Calculated properties

At the r2SCAN+D3(BJ) level, a neutral S vacancy (next to 1 H) in HSbS2 in P-1 (32-atom cell, from the pure elements) shows a formation energy of 1.35 eV.

According to hybrid DFT (HSE06), a platinum substitutional on palladium (Pt_Pd) (site 3 of 3) in tetragonal Sr2Pd4Ge3Si in P-4m2, no. 115 (1 in 16) has a N(E) within ~0.4 eV of E_F of 0.412 states/eV per atom.

According to r2SCAN+rVV10+SOC, W substituting for Nb in HfNb2C2 in C2/m (1 in 14) has a N(E) within ~0.4 eV of E_F of 0.295 states/eV per atom.

According to DFT-PBEsol, the (110) surface of tetragonal Mg2ScZn in P4mm, no. 99 (17.8 Å film) has a surface energy σ of 0.98 J m⁻².

At the DFT (r2SCAN) level, the (11-20) surface of rhombohedral HfTaNb2C4 in R3m, no. 160 (4.8 Å film) shows an average distance from each atom to its closest neighbor of 2.168 Å, a geometric slab thickness excluding atomic radii of 3.193 Å and a minimum atomic pair distance r_min of 2.101 Å.

At the hybrid DFT (HSE06) level, cubic La6NiSn2 in Fm-3m, no. 225 shows a N(E) within ~0.4 eV of E_F of 0.837 states/eV per atom.

According to optB88-vdW, a sheet of HfTaS3Se in Pm (1 layer) (remark: doubtful) has a work function Φ of 5.37 eV.

At the DFT (r2SCAN) level, rhombohedral Pb2ZrSnO6 in R3, no. 146 shows a transverse wave speed c_T in a polycrystalline solid of 2.810 km s⁻¹ and a Debye temperature from elastic constants of 385.4 K.

At the Hartree-Fock level, a silicon substitutional on oxygen (Si_O) in rock-salt BaO in Fm-3m, no. 225 (1 in 27) shows a net spin magnetisation per cell of 2 μB and a largest local spin magnetic moment μ_spin of 0.539 μB.

According to vdW-DF3-opt1, the (110) surface of CsSnSb in C2/m (8.4 Å film) has an ionisation energy of 3.74 eV.

According to hybrid DFT (HSE06), the (11-20) surface of Sc4InGeC2 in P-6m2 (8.2 Å film) (remark: doubtful: it includes the strain energy of another functional's geometry) has a surface energy σ of 1.55 J m⁻².

According to evGW0@r2SCAN, a neutral sulfur vacancy defect (Vac_S) (site 1 of 5) in monoclinic Sn2Pt2S7Te in Cm, no. 8 (24-atom cell) has a calculated width of the largest electronic gap close to E_F of 1.163 eV and a calculated energy separation between the highest filled and lowest empty states of 1.163 eV.